Calculated properties

Crystal  Symmetry  experiment  Theory  G [GPa]  Young modulus [GPa]  Transverse contraction ratio  Theoretical density [g cm⁻³]  Bulk modulus (K) [GPa]  Universal anisotropy index A^U
InF2  C2/m  InF2 (phase not stated): density = 6.01 g/cm³  DFT-r2SCAN  17.5  46.8  0.34  5.71  39.3  2.9
tetragonal dysprosium selenide DySe$_2$  P4/nmm, #129  -  DFT-r2SCAN  39.9  103  0.30  7.80  84.2  0.24
CeSi3N5  P212121  -  DFT-r2SCAN  103  257  0.25  4.63  169  0.25
RbUO2(NO3)3  R-3c  -  DFT-r2SCAN  3.2  8.9  0.39  3.72  12.8  5.5
tetragonal Mg-Zr-Zn compound Mg$_3$ZrZn$_4$  P4/mmm, #123  -  DFT-r2SCAN  46.0  114  0.24  5.09  71.6  0.92
orthorhombic titanium iridium phosphide TiIrP  Pnma, #62  -  DFT-r2SCAN  110  287  0.30  10.8  244  0.17
Cu2BeGeS4  I-42m  -  DFT-r2SCAN  43.7  113  0.29  4.08  88.6  0.68
tetragonal Fe-Co-Al compound FeCo$_2$Al$_3$  P4/mmm, #123  -  DFT-r2SCAN  115  279  0.21  5.99  158  0.28